Simulation summary

[B2GP-PLYP-D3(BJ)//ωB97X-D3(BJ)] gas-phase ion-pair production with cation rearrangement (e⁻ + RuH2(PF3)4 → RuH2(PF3)3⁺ + PF3⁻ + e⁻) (remark: not checked against measurements): 0 K thermochemical threshold energy = 10.63 eV
[ωB97M-V//ωB97X-D3(BJ)] gas-phase dissociative ionization e⁻ + guan → (CH3)2NCNCH(CH3)2⁺ + NiPr + 2 e⁻, parent molecule: the neutral radical of the N,N'-diisopropyl-2-dimethylamidoguanidinato ligand (remark: not checked against measurements): 0 K thermochemical threshold energy = 8.66 eV
[r2SCAN-D4//ωB97X-D3(BJ)] dissociative electron capture by Ga(O2CH) to form Ga + O2CH⁻ in the gas phase (remark: not checked against measurements): 0 K thermochemical threshold energy = 1.33 eV
[B2GP-PLYP-D3(BJ)//ωB97X-D3(BJ)] gas-phase dissociative electron attachment e⁻ + Ta(NtBu)(NH2)3 → Ta(NtBu)(NH2)2 + NH2⁻ (remark: not checked against measurements): 0 K thermochemical threshold energy = 3.82 eV
[CCSD(T)//ωB97X-D3(BJ)] gas-phase dissociative ionization e⁻ + In(NMe3) → In + NMe3⁺ + 2 e⁻ (remark: not checked against measurements): 0 K thermochemical threshold energy = 8.21 eV
[CCSD(T)//ωB97X-D3(BJ)] process GeClI2(g) + e⁻ → GeI2(g) + Cl⁺(g) + 2e⁻ (remark: not checked against measurements): 0 K thermochemical threshold energy = 15.06 eV
[B2GP-PLYP-D3(BJ)//ωB97X-D3(BJ)] gas-phase ion-pair formation e⁻ + RhCp(C2Me2) → RhCp⁻ + MeC≡CMe⁺ + e⁻, C2Me2: 2-butyne (remark: not checked against measurements; the double hybrid and the other functionals disagree): 0 K thermochemical threshold energy = 11.71 eV
[r2SCAN-D4//ωB97X-D3(BJ)] gas-phase DEA channel Mn(OH)(CO)3 + e⁻ → Mn(CO)3⁻ + OH (remark: not checked against measurements; the double hybrid and the other functionals disagree; a ground state's spin is unsure): 0 K thermochemical threshold energy = 2.74 eV
[r2SCAN-D4//ωB97X-D3(BJ)] gas-phase ion-pair formation e⁻ + BMe3(PH3) → BMe2(PH3)⁺ + CH3⁻ + e⁻ (remark: not checked against measurements): 0 K thermochemical threshold energy = 8.99 eV
[ωB97M-V//ωB97X-D3(BJ)] gas-phase dissociative electron attachment e⁻ + GeCl3(acac) → GeCl2(acac)⁻ (rearranged) + Cl, acac: acetylacetonato (remark: not checked against measurements): 0 K thermochemical threshold energy = 0.07 eV
[ωB97M-V//ωB97X-D3(BJ)] gas-phase electron-impact dissociative ionization e + CuCl(N2) → CuCl⁺ + N2 + 2e (remark: not checked against measurements; unsure, as CCSD(T) disagrees): 0 K thermochemical threshold energy = 10.99 eV
[r2SCAN-D4//ωB97X-D3(BJ)] the gas-phase ion-pair formation e⁻ + WCp2H → WCp2⁺ + H⁻ + e⁻ (remark: not checked against measurements): 0 K thermochemical threshold energy = 8.16 eV
[PBE0-D3(BJ)//ωB97X-D3(BJ)] gas-phase ion-pair dissociation e⁻ + SiF2(NiPr2) → SiF(NiPr2)⁺ + F⁻ + e⁻ (remark: not checked against measurements): 0 K thermochemical threshold energy = 9.45 eV
[PBE0-D3(BJ)//ωB97X-D3(BJ)] gas-phase dissociative ionization e⁻ + ZnH(NEt2) → ZnH⁺ + NEt2 + 2 e⁻ (remark: not checked against measurements): 0 K thermochemical threshold energy = 10.82 eV
[B2GP-PLYP-D3(BJ)//ωB97X-D3(BJ)] the gas-phase dissociative electron attachment e⁻ + SiMe2(nBu) → SiMe2⁻ + nBu (remark: not checked against measurements): 0 K thermochemical threshold energy = 2.15 eV
[PBE0-D3(BJ)//ωB97X-D3(BJ)] gas-phase electron-impact dissociative ionization e + GaHI2 → GaHI⁺ + I + 2e (remark: not checked against measurements): 0 K thermochemical threshold energy = 10.25 eV